According to RPBE on r2SCAN+rVV10 geometries, one Ru atom on free-standing graphene with a 21.8° tilt boundary of pentagons and heptagons (remark: the same calculation in r2SCAN+rVV10 missed its lab check) has an Eb at the lowest-energy site, relative to the free atom (positive = bound) of 1.22 eV and a most favourable site energy, adatom on the perfect sheet taken as zero of -0.30 eV.
According to PBEsol on rescaled r2SCAN geometries, the Mn-H pair (Mn on Mo's site and interstitial H) in molybdenum (Im-3m, no. 229) (108-site supercell, 2.80 Å apart, sharing 2 host neighbours, H beside 4 Mo) (remark: not checked against measurements; the functionals find different magnetic states) has a binding energy (positive for attraction) of 0.059 eV.
At the RPBE-D3(0) on r2SCAN+rVV10 geometries level, one Si atom on free-standing monolayer h-BN with a four-atom hole (one N and its three neighbours) (remark: barely checked against measurements) shows an Eb (most stable site, vs. free atom, positive when bound) of 7.24 eV and an energy of the most stable site referenced to the pristine-sheet adatom of -6.58 eV.
At the r2SCAN+rVV10 level, one Ta atom on free-standing single-layer trigonal-prismatic (1H) MoS2 with one top-face S vacancy, at 4% biaxial tensile strain (remark: this method missed its lab check) shows an Eb at the lowest-energy site, relative to the free atom (positive = bound) of 6.91 eV, a ΔETS for atom permeation, referenced to the gas-phase atom of -4.66 eV, a ΔE at the most stable site vs. bulk Ta of 1.40 eV, an E_f of the penetration transition state (μ_Ta = bulk Ta) of 3.64 eV, a most favourable site energy, adatom on the perfect sheet taken as zero of -3.22 eV and an energy at the top of the pass-through path measured from the adatom state on the pristine monolayer of -0.97 eV.